First-principles data

r2SCAN meta-GGA predicts that a H interstitial (H(i)) in orthorhombic hafnium oxide [Pca2_1] (charge +1, C1 symmetry, local vibrational mode: the 3rd highest of 3, a bend or wag of H across its bond to O) (remark: may lie within the host's longitudinal optical band) has a share of the mode's kinetic energy (on the defect's H) of 0.80 and a share of the mode's kinetic energy (on an O 0.97 Å from the defect's H) of 0.05.
r2SCAN meta-GGA gives the N–O complex (N(i)–O(i)) in 4H-silicon carbide [P6_3mc] (4H polytype, charge +1, Cs symmetry, local vibrational mode: the 3rd highest of 5 found about its light atoms, shared by the defect's N and O) a share of the mode's kinetic energy (on the defect's O) of 0.34, a share of the mode's kinetic energy (on the defect's N) of 0.22, a share of the mode's kinetic energy (on a C 1.44 Å from the defect's N) of 0.15, a share of the mode's kinetic energy (on a C 1.45 Å from the defect's O) of 0.12, a share of the mode's kinetic energy (on a Si 1.63 Å from the defect's N) of 0.05 and a share of the mode's kinetic energy (on a Si 1.68 Å from the defect's O) of 0.02.